When a MgBaF4(010) slab in Cmc2_1, No. 36 (7.3 Å thin film) is calculated with GGA-PBEsol, the E_surf is 0.31 J m-2.

We ran GGA-PBEsol on the (110) surface of Sr2Zr3O8 in C2/m (11.2 Å film) and found that its E_surf is 1.01 J m-2.

When a V2HfP(110) slab in Cmcm, No. 63 (12.6 Å thin film) is calculated with GGA-PBEsol, the E_surf is 2.91 J m-2.

We ran GGA-PBEsol on a Ni5Co(100) slab in Cmmm, No. 65 (10.4 Å thin film) and found that its E_surf is 2.70 J m-2.

We ran HSE06 hybrid DFT on a Ni2LiSi(110) slab in Fm-3m, No. 225 (7.7 Å thin film) (remark: doubtful: it includes the strain energy of another functional's geometry) and found that its E_surf is 1.28 J m-2.

When a Mg2CaAsSb(11-20) slab in P3m1, No. 156 (11.2 Å thin film) is calculated with HSE06 hybrid DFT, the E_surf is 0.73 J m-2.

We ran HSE06 hybrid DFT on an AgAuPdSc(100) slab in I-4m2, No. 119 (8.0 Å thin film) (remark: doubtful: it includes the strain energy of another functional's geometry) and found that its E_surf is 1.36 J m-2.

When the (110) surface of Ni5Cu in P4/mmm (3.5 Å film) is calculated with r2SCAN+rVV10 (remark: doubtful: it includes the strain energy of another functional's geometry), the E_surf is 2.68 J m-2.

We ran HSE06 hybrid DFT on an InCdAgS3(010) slab in Cm, No. 8 (6.1 Å thin film) and found that its E_surf is 0.41 J m-2.

When the (100) surface of ZrTi3Ge2 in I4mm (7.4 Å film) is calculated with r2SCAN meta-GGA, the E_surf is 2.14 J m-2.

We ran PET-OMat-S (machine-learned potential) on a CrTiN(100) slab in P4/nmm, No. 129 (7.3 Å thin film) and found that its E_surf is 2.81 J m-2.

When a HgBeS2(010) slab in Pmn2_1, No. 31 (22.9 Å thin film) is calculated with r2SCAN meta-GGA, the E_surf is 0.35 J m-2.